First-principles data

compound  system  method  remark  integrated IR absorption intensity per cell, polarised along the surface normal [km/mol]
amorphous SiO2 with 4.1 OH per nm²  band of the Si-O stretch of O bonded to C and Si (mixed with the symmetric Si-O stretch of O bonded to two Si; O-C stretch of CH3 bonded to O; 2 modes per cell) at the reacting site after the step O-H* + Si(nPr)(OMe)3 → O-Si(OMe)3* + C3H8, 1.5 nm² cell  rev-vdW-DF2  not checked against measurements; one small patch, and a learned potential made the glass; the product may have lower forms  12